free-standing La$_{2}$O$_{3}$ (0001) thin film of 4 cation layers (hexagonal, P-3m1), indexed on a 3.9 × 3.9 × 6.1 Å cell, 2×2 cell, with 3 NH3 taken up on each face per 53 Å² cell
functional: LDA on r2SCAN+rVV10 geometries
remark: not checked against measurements
surface energy (mean of both faces, relative to the crystal and free NH3 at 0 K): 0.23 J/m²
energy relative to the bulk hexagonal (P-3m1) phase and free NH3 at 0 K: 97.1 meV per cation
energy change from the bare film (per NH3 taken up, negative if favorable): -0.815 eV

free-standing ZrO$_{2}$ slab (parent phase: polar orthorhombic Pca21, orientation: (011), cation layers: 4), polar axis c, with 3 H2O taken up on each face and 1 × (H⁺ taken off on the positive face and H⁺ added on the negative face) per 38 Å² cell
functional: r2SCAN on r2SCAN+rVV10 geometries
remark: not checked against measurements
surface energy (mean of both faces, relative to the crystal and free H2O at 0 K): -0.18 J/m²
energy relative to the bulk monoclinic (P21/c) phase and free H2O at 0 K: -58.1 meV per cation

free-standing Hf$_{0.5}$Zr$_{0.5}$O$_{2}$ slab (parent phase: tetragonal P42/nmc, orientation: (001), cation layers: 6), indexed on a 3.6 × 3.6 × 5.2 Å cell, Hf and Zr in alternate planes, at -1.5% biaxial strain, bare
functional: one-shot HSE06 on r2SCAN+rVV10 orbitals and geometries
remark: not checked against measurements; it may have no barrier to the lower form; only metastable
surface energy (mean of both faces, relative to the equally strained crystal): 1.27 J/m²
energy relative to the bulk monoclinic (P21/c) phase without strain: 478.8 meV per cation

freestanding (110)-oriented rutile GeO$_{2}$ (P42/mnm) film 4 cation layers thick, 2×1 cell, with 1 × (O replaced by 2 Cl) on each face per 36 Å² cell
functional: one-shot HSE06 on r2SCAN+rVV10 orbitals and geometries
remark: not checked against measurements
surface energy (mean of both faces, relative to the crystal and free HCl and H2O at 0 K): 0.60 J/m²
energy relative to the bulk rutile (P42/mnm) phase and free HCl and H2O at 0 K: 167.5 meV per cation
energy change from the bare film (per O replaced by 2 Cl, taking up HCl and giving off H2O, negative if favorable): -0.955 eV
change in ionisation energy from the bare film (from the bulk band edge, mean of both faces): -0.10 eV

free-standing HfO$_{2}$ slab (parent phase: polar orthorhombic Pca21, orientation: (010), cation layers: 6), polar axis c, bare
functional: PBEsol on r2SCAN+rVV10 geometries
remark: not checked against measurements; it may have no barrier to the lower form; only metastable
surface energy (mean of both faces): 1.92 J/m²
energy relative to the bulk monoclinic (P21/c) phase: 584.5 meV per cation
magnitude of the difference between its faces' vacuum levels: 0.00 eV